1. Hf3Sn2S5Se5 (P3m1), neutral S on the Sn site (SSn) (site 2 of 2), 45-atom host supercell, chemical potentials taken from the elemental phases: HSE06 (remark: doubtful: it includes the strain energy of another functional's geometry) defect formation energy 2.98 eV
2. layered LiRhO2(11-20), 7.6 Å thick film: HSE06 calculated Eg 0.79 eV
3. UCu2Ge2 (I4/mmm), Ge-site Zn (ZnGe), sublattice concentration 1/10: PBEsol substitution energy 0.69 eV
4. Ti5Cu3 (P4/mmm): PBEsol DOS within ~0.4 eV of EF 0.916 states/eV per atom
5. MgZn4Se5 (I-4), neutral Se vacancy (VSe) (next to 1 Mg and 3 Zn), 30-atom host supercell, chemical potentials taken from the elemental phases: MACE-MPA-0+D3(BJ) (machine-learned potential) defect formation energy 3.71 eV
6. LaO2 (Amm2): LDA (remark: doubtful: it includes the strain energy of another functional's geometry) ΔEf -3.08 eV/atom
7. iron indium selenide (I-4), Fe-site Cu (CuFe), sublattice concentration 1/5: BEEF-vdW total magnetization of the cell 17 μB, maximum spin magnetic moment on a single atom 3.338 μB
8. HfZrCTe (P-3m1): rev-vdW-DF2 DOS within ~0.2 eV of EF 0.226 states/eV per atom
9. Zr2TiPt2Ni (P21/m): r2SCAN V/N 17.4 Å³ per atom
10. Mg2MnSe3 (Cm): BLYP (remark: not the ground state) maximum spin magnetic moment on a single atom 4.592 μB
11. Sn5SiN8 (R-3m): PET-OMAD-S+D3(BJ) (machine-learned potential) Hill shear modulus 107.0 GPa, VRH-averaged elastic modulus E 271.1 GPa, highest phonon frequency at q = 0 for the cell used in the calculation 775.7 cm^-1, enthalpy of mixing ΔH_mix from the Fd-3m end members Si3N4 and Sn3N4 78.50 meV/atom, ν (Hill average) 0.267, empirically estimated Vickers hardness 16.16 GPa
12. Cd8S3Se3Te2 (Pm), neutral Se on the S site (SeS) (site 1 of 2), 32-atom host supercell, chemical potentials taken from the elemental phases: PBEsol defect formation energy 0.14 eV
13. BaLaTe2 (R-3m), (10-10) surface, 4.0 Å film: PBEsol vacuum work function 2.70 eV
14. CuRh2O4 (Fd-3m), O-site F (FO), sublattice concentration 1/16: r2SCAN ⟨dNN⟩ (dopant site, 4-fold coordination) 2.203 Å, ΔV/V (per-atom volumes) 0.718 %
15. magnesium tetraboride (Pnma), Mg-site Ag (AgMg), sublattice concentration 1/8: MACE-MPA-0 (machine-learned potential) substitution energy 1.72 eV
16. zinc-blende GaN (F-43m), Co substituting for Ga, 1 in 16: r2SCAN (remark: doubtful: the run may have ended in a false, metastable or unconverged electronic or spin state) calculated maximum bandgap in the neighbourhood of the Fermi energy 1.477 eV, calculated gap between the highest occupied and lowest unoccupied levels 0.000 eV; vs experiment: undoped GaN (zincblende, F-43m): band gap 3.23 eV (direct, modulated photoreflectance)
17. Fe2Co3Pd3(11-20) (P3m1), 4.0 Å thick film: r2SCAN surface formation energy 2.05 J/m^2
18. Ir5RhAl6 (Cmmm): PBEsol (remark: without LO-TO splitting) highest phonon wavenumber at q = 0 (without LO–TO splitting) 437 cm^-1
19. Cs3BAs2 (C2/c): r2SCAN cell length a 10.10 Å, unit-cell edge length b 9.945 Å, length of lattice vector c 10.15 Å, ρ 3.883 g/cm3, average distance from each atom to its closest neighbor 2.690 Å, β (conventional cell) 110.3 deg; vs experiment: Cs3BAs2 (phase not stated): density 3.929 g/cm³ (monoclinic, calculated from X-ray cell)
20. Ni3Si4 (R-3m): BLYP DOS within ~0.2 eV of EF 0.311 states/eV per atom
21. MgHgSeTe (Pmm2): GW (G₀W₀@PBE) calculated maximum bandgap in the neighbourhood of the Fermi energy 0.887 eV, calculated gap between the highest occupied and lowest unoccupied levels 0.887 eV
22. YPd6Zn5(010) (Cmmm), 6.2 Å thick film: HSE06 calculated Eg 0.00 eV
23. Zr2MoGe2 (P4/mbm), Ti substituting for Zr, 1 in 12: r2SCAN substitution energy 0.56 eV
24. Sc2NiGa (P4/mmm), neutral Ni vacancy, 32-atom cell, from the pure elements: LDA (remark: doubtful: it includes the strain energy of another functional's geometry) defect formation energy 1.44 eV